{"compound": "amorphous In-Zn mixed oxide with a molar In-to-Zn ratio of 1:2", "system": "O atom (bonded to 3 In and 1 Zn at 1.99 to 2.27 Å), quenched, defect-free, sample ID 6", "method": "DFT-r2SCAN", "remark": "such values missed their lab check; a learned potential made the glass", "C_Q (e²qQ/h) of ¹⁷O [MHz]": -1.92, "EFG tensor asymmetry": 0.70}
{"compound": "silicon (110) passivated with hydrogen except at the sites involved", "system": "reaction BH2* + H* → BH* + H2(g) (elimination from an adsorbed fragment; the group's H leaves with the other site's H) at two bonded surface atoms (Ge-BH2 and Ge-H), calculated in a cell of 1.25 square nanometers", "method": "r2SCAN+rVV10", "ZPVE correction to the reaction energy to the separated products [eV]": -0.17}
{"compound": "hydroxylated hexagonal La2O3(0001), with 10.0 OH per nm²", "system": "O atom (bonded to C, and to 2 La of the surface) of intact adsorbed acetic acid, coverage 0.83 per nm²", "method": "r2SCAN on r2SCAN+rVV10 geometries", "remark": "one of several forms of this termination; the surface is metastable, as it has a lower form; at best metastable, as a reacted form is lower; a bond of the surface opens; a little less sure, as it converged slowly", "net Bader charge of the core-ionized oxygen atom, core-hole charge included [e]": -0.76, "ΔN_Bader of the adsorbate (core-hole state minus ground state, overestimates charge transfer)": 0.27}
{"compound": "α-cristobalite SiO2(101) with 4.9 single silanols per nm²", "system": "reaction O-AlMeCl* + H → O-AlCl(CH2)* + H2 (hydrogen abstraction by a radical; following O-H* + AlMe2Cl → O-AlMeCl* + CH4; the grafted Al is bonded to one O and one OH of the surface), 1.63 nm² cell", "method": "HSE06-D3(BJ)//r2SCAN+rVV10", "remark": "not checked against measurements; no other adsorption site was searched", "adsorption energy E_ads of the reactant (negative = exothermic) [eV]": -0.03}
{"compound": "MoF6 adsorbed on fluorinated anatase TiO2(101), with 5.2 terminal F and 5.2 bridging F per nm²", "system": "coverage 0.86 per nm², intact", "method": "r2SCAN+rVV10", "nearest nonbonded approach of adsorbate Mo to surface F [Å]": 3.62, "maximum change in Mo–F bond length upon adsorption [Å]": 0.005}
{"compound": "m-zirconium(IV) oxide", "system": "(Nb_{Zr} + Y_{Zr}) complex, charge -1, spin 1/2, about C1 symmetry, nucleus: Nb with 7 O at 2.01 to 2.28 Å, part of the defect and with the most spin", "method": "DD-PBE0 on HSE06 geometries", "net spin within the atom's Voronoi cell [electrons]": 0.749}
{"compound": "rock-salt PbSe", "space_group": "Fm-3m", "system": "Cl on Se's site", "method": "r2SCAN+rVV10 with HSE06 band edges", "remark": "a further charge may be stable; this method missed its lab check", "most positive stable charge state [e]": 1, "lowest value of q among the stable charge states [e]": 0.00}
{"compound": "interstitial O near the interface of HfO2/SiO2 on Si(110)", "system": "in a-SiO2 at a distance of 1.1 Å from interface 1, where the upper Si(110) surface meets SiO2, attached to 2 Si when q = 0 and 2 Si when q = -2", "method": "DFT-HSE06", "remark": "one site in one model; one charge is only metastable; its rebonding leaves an atom further out short of a bond; the defect moves or rebonds away from this site; this method missed its lab check; includes rebonding", "mass-weighted structural difference between the equilibrium geometries in charge states 0 and -2 [amu^½ Å]": 13.1}
{"compound": "amorphous Ga-Zn mixed oxide with a molar Ga-to-Zn ratio of 5:1", "system": "Ga atom (bonded to 5 O; 3.78 Å from the defect) at an O vacancy (charge 0; the missing O was bonded to 2 Ga and 1 Zn; nearest metals Ga at 1.6 Å, Ga at 1.7 Å, Zn at 2.6 Å, Ga at 3.0 Å and Ga at 3.3 Å)", "method": "DFT-r2SCAN", "remark": "not checked against measurements; a learned potential made the glass; with the core hole its sign may differ", "initial-state chemical shift of the Ga 1s binding energy from its mean in the defect-free film [eV]": 0.05, "change in the atom's initial-state Ga 1s binding energy on introducing the defect [eV]": -0.12}
{"compound": "amorphous In-Ga-Zn-O (In:Ga:Zn = 1:1:2)", "system": "O atom (neighbours Ga at 1.81 Å (which has 4 O), Zn at 1.95 Å (4 O), In at 2.05 Å (5 O)), quenched, defect-free, sample ID 6, 1 eV broadening applied, energy calibrant: measured ZnO peak", "method": "r2SCAN with a full core hole", "remark": "not checked against measurements; a learned potential made the glass", "O K-edge σ_abs at peak 1 of 3 [Mb]": 0.65, "peak absorption cross section at the oxygen K edge (2nd peak out of 3) [Mb]": 0.92, "O K-edge NEXAFS cross section at the 3rd of 3 maxima [Mb]": 0.84}
{"compound": "2H-MoTe2 (P63/mmc) with F on 6.25% of the Te sites (1.6×10²¹ cm⁻³)", "system": "bulk layered crystal, periodic array of neutral dopants, at the undoped r2SCAN+rVV10 lattice, site symmetry 3m, no spin-orbit coupling", "method": "TASK on r2SCAN+rVV10 geometries", "remark": "not checked against measurements; another form is close in energy, and other methods may prefer it; the conduction band edge is ill-defined", "shift of the lowest majority-spin component of the split CBM relative to the undoped CBM [eV]": -1.416, "spectral weight (lowest level of the split CB edge, majority spin) [%]": 11, "energy change from undoped to doped crystal for the second-lowest majority-spin sublevel of the conduction band minimum [eV]": 0.133, "w2 of the split conduction band minimum (majority spin) [%]": 49, "majority-spin ΔECB of the third-lowest split conduction band edge level on doping [eV]": 0.406, "spectral weight of the third-lowest component of the split conduction band edge, spin majority [%]": 16}
{"compound": "gas-phase transition state leading from Rh(CH2CHCH2)(CO)2 and SiHCl3 to the oxidative-addition product RhH(CH2CHCH2)(SiCl3)(CO)2", "system": "on the singlet surface", "method": "ωB97X-D3(BJ)", "imaginary frequency magnitude [1/cm]": 54, "Hirshfeld charge of the first reactant fragment [e]": 0.06}
{"compound": "4H-SiC", "space_group": "P63mc", "system": "interstitial C next to interstitial O, net spin 0 μB at charge 0 and 1 μB at charge -1, in a metastable form at charge 0", "method": "DD-r2SCAN", "remark": "such values missed their lab check", "reorganization energy in charge state 0, from the optimized geometry of charge state -1 [eV]": 0.49, "Huang–Rhys factor S for relaxation in charge state 0 from the geometry of charge state -1": 6.1, "effective mode energy in charge state 0, one-dimensional 0/-1 configuration coordinate [meV]": 75, "reorganization energy in charge state -1, from the optimized geometry of charge state 0 [eV]": 0.51, "Huang–Rhys factor S for relaxation in charge state -1 from the geometry of charge state 0": 6.0, "effective mode energy in charge state -1, one-dimensional 0/-1 configuration coordinate [meV]": 79}
{"compound": "gaseous HfH(MeCp)(CH3)2", "method": "ωB97X-D3(BJ)", "electric dipole magnitude [D]": 1.97}
{"compound": "gas-phase dissociative electron attachment e⁻ + Sb(OH)(OiPr)2 → Sb(OiPr)2 + OH⁻", "method": "ωB97M-V//ωB97X-D3(BJ)", "remark": "not checked against measurements", "0 K thermochemical threshold energy [eV]": 2.12}
{"compound": "180° domain wall on (010) in polar orthorhombic (Pca21) HfO2", "system": "locally Pbca wall with reversed tetragonal distortion and in-register polar layers, strained 0% along a and -1.5% along b", "method": "HSE06 on r2SCAN+rVV10 geometries", "remark": "not checked against measurements", "DW energy [mJ/m²]": -38.1, "coherent domain-wall motion barrier per step, with O kept in its cation tetrahedron [mJ/m²]": 564.9}